Task: estimate the PET-OMat-S (machine-learned potential) result for Co3Ni4Cu3 [P3m1].
Answer: formation energy 0.02 eV per atom

Task: estimate the DFT-LDA result for the In-Sn compound InSn3 [I4/mmm] (remark: doubtful: it includes the strain energy of another functional's geometry).
Answer: formation energy 0.06 eV per atom

Q: What does PET-OMat-S (machine-learned potential) give for PtFeCo5Ni [Immm]?
A: The formation energy is -0.03 eV per atom.

When MoS3 (phase not stated) is measured, the formation enthalpy is -61.2 kcal/mol (298 K).
Q: What does rev-vdW-DF2 give for molybdenum trisulfide [P4/ncc]?
A: The formation energy is -0.47 eV per atom.

Task: estimate the DFT-LDA result for MnFeAs (manganese iron arsenide) [P-62m] (remark: doubtful: it includes the strain energy of another functional's geometry).
Answer: formation energy -0.09 eV per atom

Q: What does optB88-vdW give for ordered PbGeS1.5Te1.5 [Cm] (remark: doubtful: it includes the strain energy of another functional's geometry)?
A: The formation energy is -0.16 eV per atom.

Task: estimate the PET-OMat-S (machine-learned potential) result for La2Zn6Ge3 (lanthanum zinc germanide) [P-62m].
Answer: formation energy -0.45 eV per atom

Q: What does DFT (PBEsol) give for ordered YSc0.5Ga0.5N2 [Cm]?
A: The formation energy is -1.37 eV per atom.

Experimentally, InN (P63mc) has a formation enthalpy of -17 kJ/mol.
Q: What does revPBE+D3(BJ) give for rock salt indium nitride (remark: doubtful: it includes the strain energy of another functional's geometry)?
A: The formation energy is 0.17 eV per atom.

Task: estimate the DFT (PBEsol) result for CrMn2Se3 [Immm].
Answer: formation energy -0.26 eV per atom

Task: estimate the DFT (r2SCAN) result for the Y-Ir-Al compound YIrAl [Imma] (remark: doubtful: it includes the strain energy of another functional's geometry).
Answer: formation energy -0.93 eV per atom

Task: estimate the rev-vdW-DF2 result for SnSi2Ge3 [Pmn21] (remark: doubtful: it includes the strain energy of another functional's geometry).
Answer: formation energy 0.07 eV per atom

Task: estimate the DFT (PBEsol) result for LiBaB3S6 [Cc] (remark: doubtful: it includes the strain energy of another functional's geometry).
Answer: formation energy -0.92 eV per atom

Q: What does DFT (PBE) give for CsCuCl2Br [Cmcm] (remark: doubtful: it includes the strain energy of another functional's geometry)?
A: The formation energy is -1.16 eV per atom.

Q: What does PBEsol+D3 give for ordered Sn0.75Si0.25O2 [C2/m]?
A: The formation energy is -1.92 eV per atom.

Task: estimate the DFT-LDA result for NaLaO2 [R-3m] (remark: doubtful: it includes the strain energy of another functional's geometry).
Answer: formation energy -2.93 eV per atom

Q: What does PBE+D3(BJ) give for ordered Cs0.5K1.5AgBi [Pm]?
A: The formation energy is -0.32 eV per atom.

Task: estimate the DFT-LDA result for a two-dimensional crystal of Bi3Se4 (bismuth selenide) [R-3m] (1 layer).
Answer: formation energy -0.28 eV per atom

Q: What does PW91 give for a sheet of V2SnPtS4Se4 (remark: doubtful: it includes the strain energy of another functional's geometry)?
A: The formation energy is -0.49 eV per atom.

Q: What does DFT (r2SCAN) give for Sc2AlInN4 [Pmmm]?
A: The formation energy is -1.32 eV per atom.

Q: What does DFT (PBE) give for LaIrGe3 (lanthanum iridium germanide) [I4mm]?
A: The formation energy is -0.72 eV per atom.

Q: What does WC give for ordered Zr0.5Ti0.5S2 [P21212]?
A: The formation energy is -1.46 eV per atom.

Q: What does DFT (r2SCAN) give for Ta5NbC2N [P1]?
A: The formation energy is -0.80 eV per atom.

Task: estimate the DFT (r2SCAN) result for ordered LiGa0.5Al0.5O2 [C2/m] (remark: doubtful: it includes the strain energy of another functional's geometry).
Answer: formation energy -2.60 eV per atom